Calculated properties

Ag2 Hg1 Si1 Te4 [I4̄2m] by r²SCAN+rVV10 -> Vzz(Hg) 12.0 ×10²¹ V/m², EFG asymmetry parameter η at the Hg site 0.00, magnitude of the Hg quadrupole coupling constant 112 MHz, frequency of the uppermost Hg NQR line 56.0 MHz
intermetallic Ba₃Au₄In₄ [I4̄3m] by r2SCAN -> Vzz(Au) -8.98 ×10²¹ V/m², EFG asymmetry parameter η at the Au site 0.00
intermetallic Fe₃Pd₄Au [Pmma] by r2SCAN -> Vzz(Au) -5.47 ×10²¹ V/m², EFG asymmetry parameter η at the Au site 0.00, magnitude of the Au quadrupole coupling constant 72.3 MHz, frequency of the uppermost Au NQR line 36.2 MHz
lutetium gold antimonide Lu₃Au₃Sb₄ [I4̄3d] by r2SCAN -> Vzz(Au) 2.04 ×10²¹ V/m², EFG asymmetry parameter η at the Au site 0.00
lithium gold indium telluride LiAuIn₂Te₄ [I4̄2m] by r²SCAN+rVV10 -> Vzz(Au) -2.51 ×10²¹ V/m², EFG asymmetry parameter η at the Au site 0.00
intermetallic La₄RhIr₂ [C2/m] by r2SCAN -> Vzz(Ir) -23.6 ×10²¹ V/m², EFG asymmetry parameter η at the Ir site 0.07, magnitude of the Ir quadrupole coupling constant 465 MHz, frequency of the uppermost Ir NQR line 233 MHz
SrAu4Sn6 [I-42m] by r2SCAN -> Vzz(Au) -8.94 ×10²¹ V/m², EFG asymmetry parameter η at the Au site 0.14
silver mercury gallium telluride AgHg₂GaTe₄ [I4̄2m] by r²SCAN+rVV10 -> Vzz(Hg) -1.97 ×10²¹ V/m², EFG asymmetry parameter η at the Hg site 0.00, magnitude of the Hg quadrupole coupling constant 18.4 MHz, frequency of the uppermost Hg NQR line 9.21 MHz
barium gold selenide Ba₄AuSe₃ [Pmmm] by r²SCAN+rVV10 -> Vzz(Au) -13.4 ×10²¹ V/m², EFG asymmetry parameter η at the Au site 0.52, magnitude of the Au quadrupole coupling constant 177 MHz, frequency of the uppermost Au NQR line 92.4 MHz
Sr2PdAuAl4 [Amm2] by r2SCAN -> Vzz(Au) 16.4 ×10²¹ V/m², EFG asymmetry parameter η at the Au site 0.78
palladium gold oxide PdAu₂O₄ [P4/ncc] by r2SCAN -> Vzz(Au) 8.13 ×10²¹ V/m², EFG asymmetry parameter η at the Au site 0.45, magnitude of the Au quadrupole coupling constant 107 MHz, frequency of the uppermost Au NQR line 55.6 MHz
intermetallic Ca₅Pt₂Sn [I4/mcm] by r2SCAN -> Vzz(Pt) -19.4 ×10²¹ V/m², EFG asymmetry parameter η at the Pt site 0.03